- BiSn2O6 (P42/mnm, no. 136): r²SCAN average volume per atom 13.1 Å³ per atom